First-principles data

compound, symmetry, theory, remark, formation energy [eV per atom], experiment
Mn3Fe9NiPt2, Cm, r²SCAN, doubtful, -0.01, -
C40 tantalum digermanide, -, HSE06, doubtful: it includes the strain energy of another functional's geometry, -0.27, -
InGa2BSb4, R3m, PBEsol, -, 0.17, -
TaLaN2O, "Fmmm, #69", mBEEF, doubtful: it includes the strain energy of another functional's geometry, -2.10, -
Al4GaAs2Sb3, "I-4m2, #119", PBEsol, -, -0.18, -
LiSrTeF, "P4/nmm, #129", PBEsol+D3, -, -2.35, -
GaInTi2, "P4/mmm, #123", vdW-DF2, -, -0.13, -
MgSn2Zn3O6, P4mm, rev-vdW-DF2, -, -1.45, -
Al2AuAgO4, "C2, #5", r2SCAN+D3(BJ), -, -1.86, -
SnZnSSe, P2/m, HSE06, doubtful: it includes the strain energy of another functional's geometry, -0.41, -
SnVHfS6, "Cm, #8", LDA, doubtful: it includes the strain energy of another functional's geometry, -1.15, -
Ag5F4Cl, "I4/m, #87", r²SCAN, -, -1.05, -
GaRe2C, "C2/m, #12", PET-OMAD-S (machine-learned potential), -, 0.28, -
Zn7STe6, "I-4m2, #119", PBEsol, -, -0.43, -
BiLaBa2O6, "R-3, #148", WC, doubtful: it includes the strain energy of another functional's geometry, -2.43, -
NiRhV2, "P4/mmm, #123", HSE06, -, -0.24, -
Hf3PAs, "Cmcm, #63", PBEsol, -, -0.87, -
TeAsBr, "P3m1, #156", RPA@r2SCAN, -, -0.28, -
CrCu2I6, "R3, #146", rev-vdW-DF2, -, -0.49, -
Sn2BaO3, "C2/c, #15", MACE-MPA-0 (machine-learned potential), -, -1.94, -
Hf3SnSi, Cmmm, PET-OMat-S (machine-learned potential), -, -0.53, -
BaSrHgSn, F-43m, LDA, -, -0.72, -
Pd2Ba3P4, "C2/m, #12", r²SCAN, -, -1.07, -
Bi2Hf3Sb, "Cmcm, #63", r²SCAN, -, -0.38, -
RuHfGe, "P-6m2, #187", RPA@r2SCAN, -, -0.54, -
Sn8S4SeTe3, "C2/m, #12", GAM, -, -0.23, -
Sn6Te5Se, "C2/m, #12", r2SCAN+SOC, -, -0.27, -
Bi5GeS5, "C2/m, #12", PBEsol, -, -0.19, -
tungsten oxytribromide, "C2/m, #12", rev-vdW-DF2, -, -1.17, WOBr3 (phase not stated): formation enthalpy -527 kJ/mol (single crystal)
Cd5HgS4Te2, "P3m1, #156", SCAN, doubtful: it includes the strain energy of another functional's geometry, -0.59, -
CoRhMnGe, "F-43m, #216", RPA@PBEsol, doubtful: it includes the strain energy of another functional's geometry, -0.37, -
GaAuPdBa, "R3m, #160", SevenNet-0 (machine-learned potential), -, -0.69, -